First-principles data

With r²SCAN, we obtain for monoclinic Cu2TiO5 [C2] a V/N of 10.8 Å^3/atom.
Calculations on tetragonal W9C [I4/mmm] with r²SCAN yield a V/N of 15.0 Å^3/atom.
With r2SCAN+rVV10, we obtain for triclinic BiPd2ZrS6 [P-1] a V/N of 22.6 Å^3/atom.
With r2SCAN+rVV10, we obtain for orthorhombic Mg4SnO5 [Cmcm] a V/N of 12.4 Å^3/atom.
With r2SCAN+rVV10, we obtain for monoclinic CuTaWO7 [C2/c] a V/N of 11.8 Å^3/atom.
Calculations on TiAuP [P3m1] with r2SCAN+rVV10 yield a V/N of 17.8 Å^3/atom.
With r²SCAN, we obtain for orthorhombic ZrCo3Ge3 [Cmcm] a V/N of 13.9 Å^3/atom.
With r2SCAN+rVV10, we obtain for monoclinic LuAg3Br6 [P21/c] a V/N of 26.3 Å^3/atom.
Calculations on Ga5Si [P2/m] with r²SCAN yield a V/N of 19.5 Å^3/atom.
Calculations on orthorhombic GaSbO4 [P21212] with r2SCAN+rVV10 yield a V/N of 10.5 Å^3/atom.
With PBEsol, we obtain for AuIn2Sn [R-3m] a V/N of 25.5 Å^3/atom.
Calculations on Ba2MoN2 [C2/m] with r²SCAN yield a V/N of 23.9 Å^3/atom.
With r²SCAN, we obtain for rhombohedral BaGa2TiO6 [R-3m] a V/N of 11.6 Å^3/atom.
Calculations on orthorhombic VWSi2 [Pmn21] with r²SCAN yield a V/N of 13.5 Å^3/atom.
Calculations on La3MoAs5 [Pnma] with r2SCAN+rVV10 yield a V/N of 25.9 Å^3/atom.
With HSEsol, we obtain for monoclinic Ca2AlAsO6 [P21/c] a V/N of 9.8 Å^3/atom.